gas-phase reaction Hf(tBu)Cl3 → HfCl3 + tBu
functional: a collision-limit estimate on ωB97M-V//PBE0-D3(BJ)
remark: not checked against measurements
log10 of an upper bound on the high-pressure rate constant in s⁻¹ at 200 °C: -11.0
log10 of an upper bound on the high-pressure rate constant in s⁻¹ at 300 °C: -5.7
log10 of an upper bound on the high-pressure rate constant in s⁻¹ at 400 °C: -1.9

gas-phase reaction MoCl5(NMe3) → MoCl5 + NMe3
functional: a collision-limit estimate on ωB97M-V//PBE0-D3(BJ)
remark: not checked against measurements
log10 of an upper bound on the high-pressure rate constant in s⁻¹ at 200 °C: 9.0
log10 of an upper bound on the high-pressure rate constant in s⁻¹ at 300 °C: 10.7
log10 of an upper bound on the high-pressure rate constant in s⁻¹ at 400 °C: 11.8

the gas-phase reaction SiCl2(NH3) → SiCl2 + NH3
functional: a collision-limit estimate on ωB97M-V//PBE0-D3(BJ)
remark: not checked against measurements
log10 of an upper bound on the high-pressure rate constant in s⁻¹ at 200 °C: 7.8
log10 of an upper bound on the high-pressure rate constant in s⁻¹ at 300 °C: 9.4
log10 of an upper bound on the high-pressure rate constant in s⁻¹ at 400 °C: 10.5

gas-phase reaction ZnHCl → ZnH + Cl
functional: a collision-limit estimate on CCSD(T)//PBE0-D3(BJ)
remark: not checked against measurements
log10 of an upper bound on the high-pressure rate constant in s⁻¹ at 200 °C: -34.0
log10 of an upper bound on the high-pressure rate constant in s⁻¹ at 300 °C: -25.3
log10 of an upper bound on the high-pressure rate constant in s⁻¹ at 400 °C: -19.1

gas-phase reaction ZrCpH3 → ZrCpH2 + H
functional: a collision-limit estimate on ωB97M(2)//PBE0-D3(BJ)
remark: not checked against measurements
log10 of an upper bound on the high-pressure rate constant in s⁻¹ at 200 °C: -17.4
log10 of an upper bound on the high-pressure rate constant in s⁻¹ at 300 °C: -11.5
log10 of an upper bound on the high-pressure rate constant in s⁻¹ at 400 °C: -7.4

the gas-phase reaction AlMe2Et → AlMe2 + Et
functional: a collision-limit estimate on ωB97M(2)//PBE0-D3(BJ)
remark: not checked against measurements
log10 of an upper bound on the high-pressure rate constant in s⁻¹ at 200 °C: -17.6
log10 of an upper bound on the high-pressure rate constant in s⁻¹ at 300 °C: -11.3
log10 of an upper bound on the high-pressure rate constant in s⁻¹ at 400 °C: -6.9

gas-phase reaction Zn(GeH3)Cl → ZnCl + GeH3
functional: a collision-limit estimate on PBE0-D3(BJ)
remark: not checked against measurements
log10 of an upper bound on the high-pressure rate constant in s⁻¹ at 200 °C: -13.3
log10 of an upper bound on the high-pressure rate constant in s⁻¹ at 300 °C: -7.9
log10 of an upper bound on the high-pressure rate constant in s⁻¹ at 400 °C: -4.1

gas-phase reaction NbF4(NH2) → NbF4 + NH2
functional: a collision-limit estimate on PBE0-D3(BJ)
remark: not checked against measurements
log10 of an upper bound on the high-pressure rate constant in s⁻¹ at 200 °C: -18.3
log10 of an upper bound on the high-pressure rate constant in s⁻¹ at 300 °C: -11.9
log10 of an upper bound on the high-pressure rate constant in s⁻¹ at 400 °C: -7.4

the gas-phase reaction Fe(cod)(CO)3 → Fe(cod)(CO)2 + CO, cod: 1,5-cyclooctadiene
functional: a collision-limit estimate on PBE0-D3(BJ)
remark: not checked against measurements
log10 of an upper bound on the high-pressure rate constant in s⁻¹ at 200 °C: 5.6
log10 of an upper bound on the high-pressure rate constant in s⁻¹ at 300 °C: 7.9
log10 of an upper bound on the high-pressure rate constant in s⁻¹ at 400 °C: 9.5

gas-phase reaction [B(SiH3)3]2 → 2 B(SiH3)3
functional: a collision-limit estimate on r2SCAN-D4//PBE0-D3(BJ)
remark: not checked against measurements
log10 of an upper bound on the high-pressure rate constant in s⁻¹ at 200 °C: -3.8
log10 of an upper bound on the high-pressure rate constant in s⁻¹ at 300 °C: 0.6
log10 of an upper bound on the high-pressure rate constant in s⁻¹ at 400 °C: 3.6

gas-phase reaction CdEt → Cd + Et
functional: a collision-limit estimate on ωB97M(2)//PBE0-D3(BJ)
remark: not checked against measurements; at the collision or kT/h limit
log10 of an upper bound on the high-pressure rate constant in s⁻¹ at 300 °C: 13.1

gas-phase reaction HfCl3Br → HfCl2Br + Cl
functional: a collision-limit estimate on ωB97M(2)//PBE0-D3(BJ)
remark: not checked against measurements
log10 of an upper bound on the high-pressure rate constant in s⁻¹ at 200 °C: -38.2
log10 of an upper bound on the high-pressure rate constant in s⁻¹ at 300 °C: -28.5
log10 of an upper bound on the high-pressure rate constant in s⁻¹ at 400 °C: -21.8